Computed values

formula  space group  case  method  remark  result
amorphous InGaZnO4 cooled from the melt at 3 K/ps  -  In atom (bonded to 5 O; 3.69 Å from the defect) at interstitial H (charge +1; as a hydroxyl; nearest metals Zn at 2.5 Å, Zn at 2.6 Å, In at 2.7 Å, Zn at 2.9 Å and Zn at 3.0 Å)  LAK on r2SCAN geometries  such values missed their lab check, which had only other elements; a learned potential made the glass  ¹¹⁵In quadrupolar coupling constant C_Q 226 MHz
a Si dangling bond (backed by three N) with added H near the interface of SiO2 on Si3N4 (model 2)  -  2.3 Å into the amorphous Si3N4 from interface 1  DFT-r2SCAN  one site in one model; a lower structure may be missing; not checked against measurements  reaction energy for defect passivation using H2 molecules as source or sink of atoms, Fermi level at the middle of the amorphous Si3N4 band gap (exothermic negative) -1.72 eV
cation-deficient wurtzite ZnO with 4.17% of cation sites vacant to compensate Y on 8.33% of cation sites  -  fully relaxed, single Zn42Y4O48 SQS  DFT-PBEsol  not checked against measurements; functionals disagree widely  piezoelectric coupling coefficient kt^2 4.8 %
amorphous indium gallium zinc oxide (In:Ga:Zn = 3:1:2 in atomic ratio) with interstitial oxygen  -  at a site where it rests at charge 0 as a peroxide ion, with O bonded to Zn at 2.02 Å, and O bonded to Zn at 1.93 Å, Ga at 1.98 Å, In at 2.39 Å  HISS  a learned potential made the glass; not checked against measurements, and a related check on crystals missed; a single hole may be bound too weakly; one site in one model  transition level ε(0/-1) measured down from the CBM 1.01 eV; transition level ε(-1/-2) measured down from the CBM 1.52 eV; transition level ε(0/-1) measured from the VBM 2.08 eV; transition level ε(-1/-2) measured from the VBM 1.57 eV
amorphous indium gallium zinc oxide with an atomic ratio of In:Ga:Zn = 5:1:6  -  In atom (bonded to 6 O; 3.52 Å from the defect) at interstitial H (charge -1; as H on metal; nearest metals In at 1.9 Å, Zn at 1.9 Å, Zn at 3.0 Å, In at 3.1 Å and In at 3.3 Å)  LAK on r2SCAN geometries  such values missed their lab check, which had only other elements; a learned potential made the glass; usually not the lowest form at this charge; the sign means little, as η is near 1  ¹¹⁵In quadrupolar coupling constant C_Q 144 MHz
CH3CH2CH2CH adsorbed on the Al-terminated θ-CuAl2(001) surface  -  -  rev-vdW-DF2  -  shortest C–Al bond length between adsorbate and surface 2.00 Å; length of the C–C bond in the adsorbed state 1.53 Å
wurtzite GaN  -  Ag replacing Ga (Ag_Ga), charge state -2, free-carrier scattering neglected, directionally averaged  r2SCAN + T-matrix and Boltzmann transport  this method missed its lab check on dopants that give free carriers; the defect's scattering is probably a little low  defect density threshold for 10% suppression of κph at T = 300 K 2.7e+18 cm^-3; defect density threshold for 50% suppression of κph at T = 300 K 5e+19 cm^-3
Si(001)-(2×1):H with a single C atom directly beneath the reaction site  -  reaction H* + H* → H2(g) (recombinative desorption) at neighbouring atoms of two dimers in one row (Si-H and Si-H), slab model with a 2.36 nm² lateral cell  rev-vdW-DF2//r2SCAN+rVV10  r2SCAN+rVV10 missed its lab check on barriers  activation barrier 2.47 eV; Ea,rev (from adsorbed products) 0.27 eV
gas-phase reaction GeCl4 + H2S → GeCl3(SH) + HCl  -  -  transition-state theory on PBE0-D3(BJ)  not checked against measurements; the barrier from the reactants' complex may be much higher  log10 k_eff (s⁻¹) per molecule at 100 Pa co-reactant pressure and 200 °C -9.2; log10 k_eff (s⁻¹) per molecule at 100 Pa co-reactant pressure and 300 °C -7.1; log10 k_eff (s⁻¹) per molecule at 100 Pa co-reactant pressure and 400 °C -5.5
monoclinic HfO2(-111) hydroxylated to 2.3 bridged and 2.3 terminal OH groups/nm²  -  C atom (in C2H5S; bonded to 3 H and C) of the adsorbed product of the step OH* + EtSH → SEt* + H2O, coverage = 0.76/nm2  r2SCAN ΔSCF on r2SCAN+rVV10 geometries  not checked against measurements; the product may have lower forms  C 1s BE shift referenced to C with 3 H and one C as bonded neighbours in ethanethiol vapour -1.24 eV; initial-state part of the C 1s shift (relative to C bonded to 3 H and C in gaseous EtSH) 0.11 eV; final-state (screening) part of the C 1s shift (relative to C bonded to 3 H and C in gaseous EtSH) -1.35 eV
amorphous In-Ga-Zn oxide (In:Ga:Zn = 10:1:1)  -  In atom (bonded to 5 O; to 6 O without the defect; 2.71 Å from the defect) at an O vacancy (charge +2; the missing O was bonded to 4 In; nearest metals In at 2.1 Å, In at 2.3 Å, In at 2.7 Å, In at 2.9 Å and In at 3.2 Å)  DFT-r2SCAN  such values missed their lab check, which had only other elements; a learned potential made the glass  ¹¹⁵In quadrupolar coupling constant C_Q -132 MHz; quadrupolar asymmetry parameter ηQ 0.53
gas-phase dissociative ionization e⁻ + InH3(NCMe) → InH2(NCMe)⁺ + H + 2 e⁻  -  NCMe: acetonitrile  B2GP-PLYP-D3(BJ)//ωB97X-D3(BJ)  not checked against measurements  thermodynamic threshold (T = 0 K) 8.35 eV
CuAl  C2/m  (100) surface, outer planes as cut: Cu/AlCu/Cu/Al at depths of 0.0/1.1/2.2/2.3 Å, axes: 12.1 × 4.1 × 6.9 Å  rev-vdW-DF2  not checked against measurements  E_vac − EF 4.5 eV
B1 MgO  -  Pb replacing Mg (Pb_Mg), electrically neutral, 1x10^20 defects/cc  PBEsol (partly with r2SCAN force constants) + T-matrix and Boltzmann transport  the same calculation in r2SCAN missed its lab check  lattice thermal conductivity κL at 300 K in the mass-only approximation for defect scattering 41.7 W m⁻¹ K⁻¹; phonon thermal conductivity at 300 K with defect-induced force-constant changes but no mass difference 39.4 W m⁻¹ K⁻¹
amorphous Si3N4 with surface densities of 4.3 NH2 and 4.3 NH per nm²  -  tetrakis(dimethylamido)hafnium adsorbed on a full inhibitor layer of benzotriazole (bound by benzotriazole + NH2* → C6H4N3* + NH3; 3.4 per nm²), less one molecule per cell,, 1.16 nm² of surface per supercell  ωB97M-V//r2SCAN+rVV10  not checked against measurements; one patch of a glass that a learned potential made; the slab has a lower form  ΔE_ads for the molecularly adsorbed state (negative = stable) -1.25 eV
amorphous indium gallium zinc oxide with an atomic ratio of In:Ga:Zn = 4:2:3  -  O atom (bonded to 1 In and 3 Zn; 3.02 Å from the defect) at an O vacancy (charge +2; the missing O was bonded to 1 In, 1 Ga and 2 Zn; nearest metals Zn at 2.1 Å, In at 2.5 Å, Ga at 2.6 Å, Zn at 2.7 Å and Zn at 3.5 Å)  DFT-r2SCAN  not checked against measurements; a learned potential made the glass; includes a lasting rearrangement of the glass; without the cell's charged background, about 0.2 eV higher per unit of positive charge; with the core hole its sign may differ  initial-state O 1s core-level binding energy shift relative to the O average in the defect-free film -0.16 eV; change in the atom's initial-state O 1s binding energy on introducing the defect 0.24 eV
ion-pair production in the gas phase (e + SbHF2 → SbHF⁺ + F⁻ + e)  -  -  ωB97M-V//ωB97X-D3(BJ)  not checked against measurements  thermodynamic threshold (T = 0 K) 9.94 eV
aqueous conversion of [La(C2H4NO2)(H2O)8]²⁺ (tricapped trigonal prismatic, singlet, ligand bound by 1 carboxyl O) to [La(C2H4NO2)(H2O)6]²⁺ (dodecahedral, singlet, ligand bound by 1 amine N and 1 carboxyl O)  -  balanced by liquid water; ligand, in any protonation state: glycinate  LC-ωPBE-D3(BJ)/SMD//B3LYP-D4 with no outer waters  not checked against measurements  standard free energy change ΔG° at 25 °C -19.4 kJ/mol
amorphous indium gallium zinc oxide with an atomic ratio of In:Ga:Zn = 1:2:1  -  O atom (bonded to 1 In and 3 Ga at 1.87 to 2.18 Å), defect-free quenched configuration #2  r2SCAN with semicore states  such values missed their lab check; a learned potential made the glass  ¹⁷O C_Q -3.21 MHz
HfSiO4/Si(001) interface  -  Si dangling bond (backed by three Si) (charge +1; 1.0 Å into the Si from the interface; nearest its centre are Si at 0.0 Å, Si at 2.3 Å and Si at 2.3 Å) in a stack  PBEsol on HSE06 geometries  atoms' shifts narrowly missed their lab check; one small model of the interface  change in O 1s binding energy on introducing the defect (initial-state model, single atom, lower in value of 2 kinds of site 4.3 Å from the defect centre) 0.14 eV; defect-induced initial-state O 1s binding-energy shift for one atom 4.3 Å from the defect center (higher-valued of 2 site types at that distance) 0.31 eV
amorphous indium gallium zinc oxide with an atomic ratio of In:Ga:Zn = 2:1:2  -  Ga atom (neighbours O at 1.78, 1.84, 1.85 and 1.86 Å; nearest metal Zn at 2.81 Å), defect-free quenched configuration #4  DFT-r2SCAN  not checked against measurements; a learned potential made the glass  initial-state Ga 1s core-level binding energy shift relative to the Ga average in the defect-free film -0.26 eV
one Ne atom on free-standing monolayer 1H-MoS2 with one Mo vacancy  -  -  transition-state theory on RPBE-D3(0) on r2SCAN+rVV10 geometries  not checked against measurements; rough, by a factor of ten or more; no tunnelling  log₁₀ of the per-pore translocation rate in s⁻¹ from gas at 25 °C and 1 bar -39.5; log₁₀ of the per-pore translocation rate in s⁻¹ from gas at 400 °C and 1 bar -14.0
V_O in a-In-Ga-Zn-O (In:Ga:Zn = 2:3:1)  -  averaged over O sites with 3 In + 1 Ga neighbours  DFT-r2SCAN  a learned potential made the glass; not checked against measurements  E − ⟨E⟩ over O sites at q = +2 -0.17 eV
borophosphosilicate glass with three B and two P to 14 Si (modelled as Si28B6P4O75)  -  reaction Si-O + HF → Si-F + H-O of one molecule with one Si-O bond, lowest found in a search over such bonds  r2SCAN+rVV10  this method missed its lab check on reaction energies; the glass is a bond-switching model  ΔrE relative to the infinitely separated molecule and glass, negative if exoergic -0.76 eV